First-principles data

InGaZnO4 [P2/m], Li on Zn's site next to Zn on Ga's site, Ga and Zn ordered in rows, charge +1, spin 3/2, about C1 symmetry, nucleus: In with 6 O at 2.15 to 2.24 Å, 4.45 Å from the atom with the most spin by DD-PBE0 on HSE06 geometries -> indium-115 quadrupole coupling constant eQV_zz/h 187 MHz, net unpaired spin inside the atomic Voronoi polyhedron -0.001 electrons
HfO2 [Pca21], Si on Hf's site next to Sr on Hf's site, charge -2, C1 symmetry by RPBE at r2SCAN's lattice -> interatomic distance d_Si–O from the defect Si, averaged over 4 adjacent O atoms 1.698 Å
α-Al2O3 [R-3c], Sc on Al's site, in its lowest form at each charge by HSE (remark: not checked against measurements) -> Ω_rel at q = 0 7.8 Å^3, dE_f/dε for biaxial strain in the (001) plane, tension positive, q = 0 -220 meV/%, formation energy change per unit tensile strain under [100] uniaxial stress, defect charge 0 -77 meV/%
bimolecular gas-phase exchange HfH3Cl + AlH3 → HfH4 + AlH2Cl by r2SCAN-D4//ωB97X-D3(BJ) (remark: not checked against measurements) -> enthalpy of reaction at 298 K 62.8 kJ mol⁻¹
a-InGaO (In:Ga = 1:5), O atom (bonded to 1 In and 2 Ga; 2.88 Å from the defect) at an O vacancy (charge 0; the missing O was bonded to 1 In and 2 Ga; nearest metals Ga at 1.4 Å, In at 1.7 Å, Ga at 2.6 Å, Ga at 3.5 Å and Ga at 3.5 Å) by LAK on r2SCAN geometries (remark: such values missed their lab check; a learned potential made the glass; includes a lasting rearrangement of the glass) -> oxygen-17 quadrupolar coupling C_Q 4.82 MHz
cubic GaAs, Ga-on-As antisite adjacent to Zn at the Ga position (GaAs–ZnGa), in its lowest form at each charge by DD-r2SCAN (remark: the spin is unsure) -> ΔV_rel (q = +1, EF = EV) 8.4 Å^3, trace of the relaxation volume tensor for q = +1, EF at the CBM 26.6 Å^3, gradient of formation energy against tensile biaxial strain, (001) plane, charge +1, p-type limit (EF at VBM) -45 meV/%, dE_f/dε for uniaxial stress ∥ [110] (ε > 0 in tension, q = +1, EF = E_VBM, min. over orientations) -39 meV/%, maximum strain derivative of the defect formation energy over orientations, uniaxial tension along [110], charge state +1, Fermi level at the VBM -5 meV/%
wurtzite ZnO [P6_3mc, No. 186], Cu at the Zn position adjacent to Ga at the Zn position (CuZn–GaZn), in its lowest form at each charge by r²SCAN (remark: not checked against measurements) -> ΔV_rel (q = +1, EF = EV) 1.2 Å^3, trace of the relaxation volume tensor for q = +1, EF at the CBM 2.9 Å^3, gradient of formation energy against tensile biaxial strain, (001) plane, charge +1, p-type limit (EF at VBM) -52 meV/%, dE_f/dε for uniaxial stress ∥ [100] (ε > 0 in tension, q = +1, EF = E_VBM, min. over orientations) -30 meV/%, maximum strain derivative of the defect formation energy over orientations, uniaxial tension along [100], charge state +1, Fermi level at the VBM -5 meV/%
Si-I, Au substitutional adjacent to a Sb substitutional (AuSi–SbSi), charge +1, spin 1/2, about Cs symmetry, nucleus: Sb with 3 Si at 2.53 to 2.54 Å and 1 Au at 2.61 Å, part of the defect, 4.08 Å from the atom with the most spin by DD-PBE0 on HSE06 geometries (remark: the ground state is unsure) -> ¹²¹Sb nuclear quadrupole coupling constant 263 MHz, net unpaired spin inside the atomic Voronoi polyhedron 0.015 electrons